DFT results

1. gas-phase dissociative ionization e⁻ + W(CO)5(PMe3) → W(CO)5 + PMe3⁺ + 2 e⁻: ωB97M-V//ωB97X-D3(BJ) (remark: not checked against measurements) thermodynamic energy threshold E_thr at 0 K 10.06 eV
2. non-crystalline In–Ga–Zn oxide with [In]:[Ga]:[Zn] = 1:4:1, O atom (bonded to 1 In and 2 Ga; 2.61 Å from the defect) at interstitial H (charge -1; as H on metal; nearest metals Zn at 1.7 Å, In at 1.8 Å, Ga at 2.8 Å, Ga at 2.9 Å and Ga at 3.4 Å): HSE06 on r2SCAN geometries (remark: such values missed their lab check; a learned potential made the glass; usually not the lowest form at this charge) electric quadrupole coupling constant C_Q of the O-17 nucleus 4.67 MHz
3. bilayer of a-HfO2 on top of a-In3GaZn2O8, O atom (bonded to 1 O at 1.46 Å and 2 Hf at 2.19 to 2.32 Å; 2.7 Å from the defect's centre; 3.9 Å into the amorphous HfO2 from the interface) at interstitial O (charge 0; 2.8 Å into the amorphous HfO2 from the interface) in a stack: HSE06 ΔSCF (remark: atoms' shifts narrowly missed their lab check; one small model of the interface; includes a wider rearrangement of the stack; atoms move off their sites) ΔBE(O 1s) vs. the interior mean of defect-free amorphous HfO2 2.41 eV
4. the reaction AlH3I* → AlH2I* + H* on Al/Cu-terminated η2-CuAl(001) (axes b < c < a): optB88-vdW//rev-vdW-DF2 (remark: this method puts whole depositions too far uphill) ΔrE for separately adsorbed species 0.21 eV
5. the first transition state in the aqueous cleavage of the Si-C bond of Si(OH)3-CH3 (a cluster model of a low-k organosilicate) by F⁻, no further explicit waters, etchant at 1 mol/L, associative path; at this point: Si-F forms: B3LYP-D4/C-PCM Si(central)–C(leaving) bond length 1.860 Å, imaginary frequency magnitude 181 cm⁻¹, Si···F distance for the bond being formed 2.290 Å, entering group–reaction centre–leaving group angle 84 deg
6. theta-Al2O3, substitutional F impurity at the O site, 3-fold Al-coordinated O site, mean distance 1.79 Å, total magnetic moment 0 μB for q = +1 and 1 μB for q = 0, metastable configuration for q = +1: r2SCAN + one-dimensional multiphonon theory with HSE06 coupling (remark: one charge is never the lowest (negative U); such values missed their lab check badly, and real capture can be far faster) direct multiphonon hole capture cross-section at 300 K, charge state 0 4.4e-22 cm²
7. V_O with NH added near the interface between amorphous Al2O3 and monolayer MoS2, 1.5 Å into the a-Al2O3 from interface 1: r2SCAN+rVV10 (remark: one site in one model; includes a wider rearrangement of the stack; a lower structure may be missing; not checked against measurements) passivation reaction energy (negative if exothermic) exchanging atoms with N2 molecules and H2 molecules (Fermi level at mid-gap of monolayer MoS2) -0.37 eV, passivation reaction energy (negative if exothermic) from NH3, releasing H2 (Fermi level at mid-gap of monolayer MoS2) 0.62 eV
8. Pd (Fm-3m, No. 225), pure shear stress on the (111) plane in the [-1-12] direction: DFT (r2SCAN) (remark: a lower, probably false magnetic state was set aside; past the first instability in r2SCAN) shortest interatomic distance d(Pd–Pd) at the highest stress for pairs that were neighbours before straining 2.62 Å, longest Pd–Pd bond length at peak stress (bonds as defined in the unstrained crystal) 3.09 Å
9. non-crystalline In–Ga–Zn oxide with [In]:[Ga]:[Zn] = 1:3:2, O atom (bonded to 1 In, 1 Ga and 1 Zn; 3.61 Å from the defect) at an O vacancy (charge +2; the missing O was bonded to 3 Ga and 1 Zn; nearest metals Ga at 2.1 Å, Ga at 2.3 Å, Ga at 2.3 Å, Zn at 2.4 Å and Ga at 3.0 Å): DFT (r2SCAN) (remark: not checked against measurements; a learned potential made the glass; without the cell's charged background, about 0.2 eV higher per unit of positive charge; with the core hole its sign may differ) initial-state O 1s core-level shift (CLS) from the mean O binding energy in the defect-free film -0.16 eV, O 1s BE shift (initial state only, same atom, defective minus pristine) 0.41 eV
10. individual N atom on the (100) surface of Rh: RPBE (remark: the same calculation in r2SCAN+rVV10 missed its lab check on barriers) hopping barrier along the easiest diffusion direction 0.424 eV
11. non-crystalline In-Ga oxide of metal composition In:Ga = 1:2, O atom (bonded to 1 In and 2 Ga; 3.90 Å from the defect) at interstitial H (charge -1; as a hydroxyl; nearest metals Ga at 2.4 Å, In at 2.7 Å, Ga at 2.8 Å, Ga at 3.1 Å and Ga at 3.2 Å): LAK on r2SCAN geometries (remark: such values missed their lab check; a learned potential made the glass; metals trap two of the electrons, and in HSE06 such forms are almost never as stable as charge +1; includes a lasting rearrangement of the glass) electric quadrupole coupling constant C_Q of the O-17 nucleus 5.62 MHz
12. amorphous In-Zn oxide (In:Zn = 1:2), O atom (bonded to 2 In and 2 Zn; to 1 In and 3 Zn without the defect; 3.75 Å from the defect) at interstitial H (charge -1; as a hydroxyl; nearest metals Zn at 2.5 Å, Zn at 2.5 Å, In at 2.7 Å, In at 2.9 Å and Zn at 3.0 Å): LAK on r2SCAN geometries (remark: such values missed their lab check; a learned potential made the glass; it may ionize in a larger cell; metals trap two of the electrons, and in HSE06 such forms are almost never as stable as charge +1; includes a lasting rearrangement of the glass) electric quadrupole coupling constant C_Q of the O-17 nucleus 3.43 MHz